Crystal, Space group, System, Method, Result
Ag2 Cd1 Ge1 Te4, I-4, neutral missing Ag atom, DFT-r2SCAN, net moment change per monovacancy (ΔM_vac) 0.00 μ_B
Bi6 O12 Sb1, R-3, -, DFT-PBEsol, V/N 15.0 Å³ per atom
As1 Ca1 Rh6 Si3, P-6m2, -, DFT-r2SCAN, B0 200 GPa
NbN, Fm-3m, -, "r²SCAN, harmonic", "r2SCAN frequency of the lowest optical mode at Γ (negative values denote imaginary frequencies) 384 1/cm; highest optical phonon frequency at the Gamma point calculated with r2SCAN without LO/TO splitting 384 1/cm; r2SCAN frequency of the softest cell-doubling mode (imaginary shown as negative) -329 1/cm; softest unstable phonon frequency calculated with the r2SCAN functional (negative, or 0 if there is none) -329 1/cm; maximum phonon energy ħω_max (r²SCAN) 574 1/cm"